Simulation summary

At the GGA-PBEsol level, Pd3Ag (Cmmm) shows a density of 11.82 g/cm³, a mean distance to the nearest neighbour of 2.742 Å, a lattice constant a of 5.505 Å, a lattice constant b of 7.947 Å, a lattice constant c of 2.742 Å and a mean distance from the Ag site to its 12 nearest neighbours of 2.768 Å.
At the HSE level, orthorhombic Ga2STe2 (Imm2) shows a calculated smallest direct gap of 2.425 eV.